First-principles data

When AsGa2Al2N5 (space group R3m) is calculated with TM, the density of electronic states g(E) within roughly 0.2 eV on either side of the Fermi level is 0.475 states/eV per atom.

We ran HSE06 hybrid DFT on MgScAu2 (space group Fm-3m) and found that its density of electronic states g(E) within roughly 0.2 eV on either side of the Fermi level is 0.425 states/eV per atom and its Fermi-surface average of vF is 8.757 10⁵ m/s.

When Mn2AlGe (space group I4mm) is calculated with DFT (PBEsol), the density of electronic states g(E) within roughly 0.2 eV on either side of the Fermi level is 0.630 states/eV per atom, the Fermi-surface average of vF is 2.030 10⁵ m/s, the arithmetic mean of the Voigt and Reuss shear moduli is 97.48 GPa, the VRH-averaged elastic modulus E is 245.1 GPa, the C11 is 328.4 GPa and the C12 is 58.23 GPa.

We ran HSE06 hybrid DFT on MoAlB4 (space group P6/mmm) and found that its density of electronic states g(E) within roughly 0.2 eV on either side of the Fermi level is 0.289 states/eV per atom, its arithmetic mean of the Voigt and Reuss shear moduli is 137.3 GPa, its VRH-averaged elastic modulus E is 347.8 GPa, its C11 is 578.0 GPa, its C12 is 187.8 GPa and its C13 is 70.89 GPa.

When Y5Co4Cu (space group P4/mmm) is calculated with DFT (PBEsol), the density of electronic states g(E) within roughly 0.2 eV on either side of the Fermi level is 0.631 states/eV per atom, the near-EF spin polarization is 2.72 %, the arithmetic mean of the Voigt and Reuss shear moduli is 42.43 GPa, the VRH-averaged elastic modulus E is 110.1 GPa, the C11 is 160.9 GPa and the C12 is 46.76 GPa.

When Sc4AsP2Te (space group Cmmm) is calculated with HSE06 hybrid DFT, the density of electronic states g(E) within roughly 0.2 eV on either side of the Fermi level is 0.227 states/eV per atom, the arithmetic mean of the Voigt and Reuss shear moduli is 63.04 GPa, the VRH-averaged elastic modulus E is 154.3 GPa, the Poisson's ratio from the Hill-averaged bulk and shear moduli is 0.224, the longitudinal wave velocity of the polycrystalline aggregate is 6.293 km/s and the polycrystalline shear wave velocity is 3.753 km/s.

When Au2Pd2SnSb (space group R3m) (on the lattice of Au2In2SnSb) is calculated with DFT (PBEsol), the density of electronic states g(E) within roughly 0.2 eV on either side of the Fermi level is 0.502 states/eV per atom, the orientationally averaged unscreened plasma frequency is 4.050 eV, the Drude ħω_p (ab-plane component) is 4.442 eV, the Drude ħω_p (c-axis component) is 3.119 eV, the ρ0λ averaged over transport directions is 17.26 10⁻¹⁶ Ω m² and the bulk resistivity × MFP, basal plane is 14.83 10⁻¹⁶ Ω m².

We ran r2SCAN meta-GGA on ZnAg5 (space group P4/mmm) and found that its density of electronic states g(E) within roughly 0.2 eV on either side of the Fermi level is 0.263 states/eV per atom, its orientationally averaged unscreened plasma frequency is 8.580 eV, its Drude ħω_p (ab-plane component) is 8.529 eV, its Drude ħω_p (c-axis component) is 8.683 eV, its ρ0λ averaged over transport directions is 9.156 10⁻¹⁶ Ω m² and its bulk resistivity × MFP, basal plane is 8.954 10⁻¹⁶ Ω m².

We ran HSE06 hybrid DFT on V3W5 (space group P4/mmm) (on the lattice of Ta3W5) and found that its density of electronic states g(E) within roughly 0.2 eV on either side of the Fermi level is 0.554 states/eV per atom.

When LaPd4Al3 (space group R-3m) is calculated with DFT (PBEsol), the density of electronic states g(E) within roughly 0.2 eV on either side of the Fermi level is 0.519 states/eV per atom, the arithmetic mean of the Voigt and Reuss shear moduli is 44.49 GPa, the VRH-averaged elastic modulus E is 118.4 GPa, the C11 is 198.3 GPa, the C12 is 103.1 GPa and the C13 is 76.23 GPa.

We ran vdW-DF-cx on La2PdIrAl4 (space group Amm2) and found that its density of electronic states g(E) within roughly 0.2 eV on either side of the Fermi level is 0.751 states/eV per atom.

When PdAuZn (space group Cm) is calculated with HSE06 hybrid DFT, the density of electronic states g(E) within roughly 0.2 eV on either side of the Fermi level is 0.187 states/eV per atom, the arithmetic mean of the Voigt and Reuss shear moduli is 45.26 GPa, the VRH-averaged elastic modulus E is 122.9 GPa, the Poisson's ratio from the Hill-averaged bulk and shear moduli is 0.357, the longitudinal wave velocity of the polycrystalline aggregate is 3.931 km/s and the polycrystalline shear wave velocity is 1.852 km/s.